* o-hafnium dioxide (Pca2_1, orthorhombic), point defect O_i, charge -1, spin 1/2, about C1 symmetry, nucleus: Hf with 8 O at 2.06 to 2.49 Å, 2.1 Å from the atom with the most spin: PBEsol on HSE06 geometries (remark: this charge is never the stable one; the electron may be partly the host's own; the isotropic part lacks core polarization) Hf-177 isotropic HFCC -19.9 MHz, ¹⁷⁷Hf dipolar HFC A_dip (A∥ = A_iso + 2A_dip) 0.97 MHz